[HSEsol+SOC] TaNbPd6 (P-6m2): computed bandgap energy = 0.00 eV
[DFT-LDA] Cd1 Na2 S4 Si1 (I-42m): computed bandgap energy = 1.63 eV
[HSE06+D3(BJ)] C7 F9 N1 (Fdd2): computed bandgap energy = 5.79 eV
[HSE06+D3] Bi1 F1 Te1 (P3m1): computed bandgap energy = 1.74 eV
[GGA-PBEsol] intermetallic TaRh (Cmmm): computed bandgap energy = 0.00 eV [experiment: TaRh (phase not stated): band gap 0 eV (a metal, no gap)]
[r²SCAN+D3(BJ)] C18H10Cl2O2Se2 (P-1): computed bandgap energy = 1.29 eV
[DFT-LDA] Ag2 Ca1 Ge1 S4 (I-42m), -0.5% uniaxial strain along [001]: computed bandgap energy = 0.00 eV
[HSE] yttrium palladium arsenide Y3Pd4As4 (Immm): computed bandgap energy = 0.00 eV
[GGA-PBEsol] cesium indium arsenide Cs3In3As2 (R-3m), on the lattice of Cs3Li3As2: computed bandgap energy = 0.00 eV
[HSE] intermetallic RuIn3 (P42/mnm), +0.75% biaxial strain in the (110) plane: computed bandgap energy = 0.57 eV
[HSE12s] intermetallic Hf2Cr (C2/m): computed bandgap energy = 0.00 eV
[BEEF-vdW] copper aluminum telluride Cu3AlTe4 (I-42m), +2% uniaxial strain along [001]: computed bandgap energy = 0.00 eV
[PBEsol+U] indium tin fluoride In2SnF6 (C2/m): computed bandgap energy = 1.85 eV
[HSE] SrSnSe3 (Pm-3m): computed bandgap energy = 0.00 eV
[HSE] In3 K1 P2 Te2 (P-4m2): computed bandgap energy = 1.13 eV
[HSE] half-Heusler TiPtGe: computed bandgap energy = 1.65 eV
[r²SCAN0] Bi6 O8 S1 (R-3), at 10 GPa: computed bandgap energy = 3.47 eV
[SCAN+rVV10] intermetallic Ni2Cu3 (Immm), -1% biaxial strain in the (100) plane: computed bandgap energy = 0.00 eV
[PBEsol+DMFT] MnZnF4 (C2/c): computed bandgap energy = 5.61 eV
[HSE] Al1 C4 Cs2 Ga1 O12 (P-1): computed bandgap energy = 6.12 eV
[HISS+SOC] ZrNiSi (P-62m), on the lattice of ZrRuSi: computed bandgap energy = 0.00 eV
[HSE06+D3] indium sulfide InS (P63/mmc), at 2 GPa: computed bandgap energy = 1.80 eV [experiment: InS (orthorhombic, Pnnm) at ambient pressure: band gap 1.9 eV]
[r²SCAN+rVV10] C1 S2 (P42/mnm), +0.75% biaxial strain in the (001) plane: computed bandgap energy = 3.14 eV
[HSE] TaZn7 (Fm-3m), +3% uniaxial strain along [111]: computed bandgap energy = 0.00 eV